Simulation summary

gas-phase dissociation CoCp(SMe2)⁺ → CoCp + Me2S⁺
functional: ωB97M-V//ωB97X-D3(BJ)
remark: not checked against measurements
0 K dissociation energy: 4.05 eV

oxygen vacancy with added hydrogen near the interface between Si₄O₅N₂ and (001) silicon, 4.7 Å into the amorphous Si4O5N2 from interface 1
functional: hybrid DFT (HSE06)
remark: one site in one model; this method missed its lab check
energy of the +1/0 charge transition level above the valence-band maximum of silicon: 0.49 eV

alpha-Ga₂O₃ [R3̄c], substitutional C on the O site (CO), charge -1, 1 unpaired electron
functional: HSE06 (partly with r²SCAN force constants) + T-matrix
remark: not checked against measurements; the defect's scattering is probably a little low; a charged defect's resonance can depend on the cell's size; leaves out scattering by the defect's spin or reorientation; the change in the bonds probably reaches beyond the atoms calculated
frequency of the lowest phonon-scattering resonance, sharp or broad, determined from scattering phase shifts: 3.2 THz

TiCl adsorbed on Al-terminated Al3Ti(110) precovered with 5.7 Al(CH3) per nm², 1.4 nm² cell
functional: rev-vdW-DF2
remark: this method missed its lab check on clean surfaces; the layer has a lower arrangement that the search missed; the search may have missed a lower arrangement of the layer
formation energy (reference species: Ti(s), HCl(g), H₂(g)): -2.06 eV
ΔΔE_ads vs. clean surface (positive = weaker binding): -0.52 eV

zinc-blende CSi, defect pair of substitutional B on the C site and substitutional Al on the Si site (BC–AlSi), in its lowest form at each charge
functional: DD-r²SCAN
remark: the pair may not be bound; not checked against measurements
lowest principal value of the elastic dipole tensor for q = -2, EF = E_VBM (positive = expansive): 13.0 eV
elastic dipole P_mid (intermediate eigenvalue, positive for outward expansion of the crystal), charge -2, EF = VBM: 13.9 eV
largest principal elastic dipole component, q = -2, Fermi level referenced to and set at the VBM (positive sign for lattice dilation): 13.9 eV

Si–Sb bond rupture of SiF₃–SbH₂, a Si:Sb cluster model, by water-solvated OH⁻, 3 further explicit waters, etchant at 1 mol/L, associative path
functional: ωB97M-V/SMD//B3LYP-D4
remark: this method missed its lab check
Gibbs energy of activation at 25 °C taken as the largest increase from the reactants or any preceding minimum: 38.8 kJ/mol
log10 of the per-bond transition state theory rate in s⁻¹ at 25 °C in 1 M etchant: 6.0

pristine (0001) facet of α-phase Al₂O₃, P atom (bonded to 3 Cl, and to Al of the surface) of intact adsorbed PCl3, coverage 0.73 per nm²
functional: HSE06 ΔSCF on r²SCAN+rVV10 geometries
remark: its lab check passed, but had no case like this; at best metastable, as a reacted form is lower; less sure, as electrons probably drifted into a level that the hole pulls down
P 2p3/2 binding energy (referenced to the vacuum level of the adsorbate-free surface, calibrated to one measured line): 139.76 eV

CH₃C(C)CH on θ-CuAl₂(101), Al/Cu termination
functional: rev-vdW-DF2
remark: this method missed its lab check
formation energy w.r.t. CH₄(g) + H₂(g): 4.48 eV